First-principles data

Calculations on a freestanding Hf$_{0.5}$Zr$_{0.5}$O$_{2}$ membrane with (001) faces and 4 cation layers, derived from the tetragonal P42/nmc polymorph (indexed on a 3.6 × 3.6 × 5.2 Å cell, Hf and Zr in alternate planes, bare) with PBEsol on r2SCAN+rVV10 geometries (remark: not checked against measurements; it may have no barrier to the lower form; only metastable) yield a surface energy per unit area (mean of both faces) of 1.38 J/m2, an energy with respect to the bulk monoclinic (P21/c) phase of 658.1 meV per cation and an unsigned vacuum potential jump ΔV$_{vac}$ between opposite faces of 0.00 eV.
With one-shot HSE06 on r2SCAN+rVV10 orbitals and geometries, we obtain for a freestanding (001)-oriented HfO$_{2}$ thin film 6 cation layers thick, cut from the ferroelectric orthorhombic Pca2_1 phase (polar axis c, at +1.5% biaxial strain, with 1 × (OH⁻ added on the positive face and H⁺ added on the negative face) per 27 Å² cell) (remark: not checked against measurements) a surface energy per unit area (mean of both faces, relative to the equally strained crystal and free H2O at 0 K) of 1.26 J/m2, an energy relative to the bulk monoclinic (P21/c) phase without strain and free H2O at 0 K of 447.0 meV per cation and an energy of the equally strained parent crystal relative to the unstrained bulk monoclinic (P21/c) phase of 91.8 meV per cation.
With r2SCAN on r2SCAN+rVV10 geometries, we obtain for an unsupported (100) nanosheet comprising 2 cationic layers of c-ZrO$_{2}$ (Fm-3m) (bare, held to its symmetry) (remark: not checked against measurements; keeps its phase only while its symmetry is held) a surface energy per unit area (mean of both faces) of 2.84 J/m2, an energy with respect to the bulk monoclinic (P21/c) phase of 2453.7 meV per cation and an unsigned vacuum potential jump ΔV$_{vac}$ between opposite faces of 0.00 eV.